DFT results

PET-OMat-S (machine-learned potential) run on Pt4AgNi2 [No. 44] finished: lowest optical phonon at the zone centre (negative if imaginary) = 40.61 cm⁻¹
vdW-DF-cx run on IrNaS2 [No. 164] finished: lowest optical phonon at the zone centre (negative if imaginary) = 137.3 cm⁻¹
DFT (PBEsol) run on MoSrBa2O6 [No. 225] finished: lowest optical phonon at the zone centre (negative if imaginary) = -152.0 cm⁻¹, mean electronic relative permittivity = 4.788, long-wavelength refractive index (mean over directions) = 2.188, birefringence (extraordinary less ordinary index) = 0.000
SevenNet-0 (machine-learned potential) run on Ga4CdSb4Se [No. 8] finished: lowest optical phonon at the zone centre (negative if imaginary) = 26.03 cm⁻¹
BEEF-vdW run on Sc6Mg2O [No. 225] finished: lowest optical phonon at the zone centre (negative if imaginary) = 59.66 cm⁻¹
PET-MAD-S 1.6 (machine-learned potential) run on Al2Ag2Y [No. 139] finished: lowest optical phonon at the zone centre (negative if imaginary) = 92.11 cm⁻¹
PET-OMat-S (machine-learned potential) run on Sn3In3Au4 [No. 13] finished: lowest optical phonon at the zone centre (negative if imaginary) = 16.83 cm⁻¹
HSE06 hybrid DFT run on NiTiGe [No. 187] finished: lowest optical phonon at the zone centre (negative if imaginary) = 119.8 cm⁻¹
rVV10 run on Pt4SSe6Te [No. 156] finished: lowest optical phonon at the zone centre (negative if imaginary) = 23.11 cm⁻¹
MACE-MPA-0 (machine-learned potential) run on Co3ScZr2 [No. 71] finished: lowest optical phonon at the zone centre (negative if imaginary) = 79.05 cm⁻¹
PET-OMAD-S (machine-learned potential) run on Nb2Mg [I4/mmm] finished: lowest optical phonon at the zone centre (negative if imaginary) = 171.8 cm⁻¹
MACE-MPA-0 (machine-learned potential) run on Cr3Co7 [C2/m] finished: lowest optical phonon at the zone centre (negative if imaginary) = 124.7 cm⁻¹
DFT (PBEsol) run on ytterbium dodecaboride [No. 225], in the PuB12 lattice finished: lowest optical phonon at the zone centre (negative if imaginary) = 62.33 cm⁻¹
PET-OMat-S (machine-learned potential) run on Co2Ti3Si3 [No. 63] finished: lowest optical phonon at the zone centre (negative if imaginary) = 88.18 cm⁻¹
PET-OMat-S (machine-learned potential) run on Ni3Ca2As [No. 166] finished: lowest optical phonon at the zone centre (negative if imaginary) = 105.6 cm⁻¹
SevenNet-l3i5 (machine-learned potential) run on EuCo2Sb2 [I4/mmm] finished: lowest optical phonon at the zone centre (negative if imaginary) = -52.72 cm⁻¹
HSE06 hybrid DFT run on TiSrH4 [No. 166], P = 8 GPa finished: lowest optical phonon at the zone centre (negative if imaginary) = 138.6 cm⁻¹
vdW-DF-cx run on MgGeS2 [P4/mmm] finished: lowest optical phonon at the zone centre (negative if imaginary) = 80.34 cm⁻¹
r2SCAN+D3(BJ) run on C5H4N2O2 [No. 11], P = 2 GPa finished: lowest optical phonon at the zone centre (negative if imaginary) = 58.40 cm⁻¹
HSE06 hybrid DFT run on wurtzite zinc polonide finished: lowest optical phonon at the zone centre (negative if imaginary) = 30.25 cm⁻¹
DFT (PBEsol) run on La3CuO6 [P2/m] finished: lowest optical phonon at the zone centre (negative if imaginary) = 86.89 cm⁻¹
DFT (PBEsol) run on SnNi4Ag [No. 216] finished: lowest optical phonon at the zone centre (negative if imaginary) = 76.48 cm⁻¹
MACE-MPA-0 (machine-learned potential) run on InCdSbS [No. 160] finished: lowest optical phonon at the zone centre (negative if imaginary) = 37.31 cm⁻¹
r2SCAN+D3(BJ) run on C12H4N4S3 [No. 33], P = 3 GPa finished: lowest optical phonon at the zone centre (negative if imaginary) = 29.44 cm⁻¹
PET-OMat-S (machine-learned potential) run on Ga3Pd2 [No. 194] finished: lowest optical phonon at the zone centre (negative if imaginary) = 58.71 cm⁻¹
DFT (PBEsol) run on Cu2CeSi2 [No. 139], P = 8 GPa finished: lowest optical phonon at the zone centre (negative if imaginary) = 97.07 cm⁻¹
WC run on AuAgCs2Te2 [No. 187] finished: lowest optical phonon at the zone centre (negative if imaginary) = 34.06 cm⁻¹
PET-MAD-S 1.6 (machine-learned potential) run on Sn2SrBaSe4 [No. 10] finished: lowest optical phonon at the zone centre (negative if imaginary) = -36.95 cm⁻¹
MACE-MPA-0 (machine-learned potential) run on Ni9AlSn2 [P4/mmm] finished: lowest optical phonon at the zone centre (negative if imaginary) = 90.13 cm⁻¹
SevenNet-0 (machine-learned potential) run on InPtNiMg [No. 123] finished: lowest optical phonon at the zone centre (negative if imaginary) = 45.11 cm⁻¹
DFT (PBEsol) run on Ni2SiGe [No. 225], P = 12 GPa finished: lowest optical phonon at the zone centre (negative if imaginary) = 153.7 cm⁻¹
PET-OMat-S (machine-learned potential) run on NiInCo4 [No. 187] finished: lowest optical phonon at the zone centre (negative if imaginary) = 60.21 cm⁻¹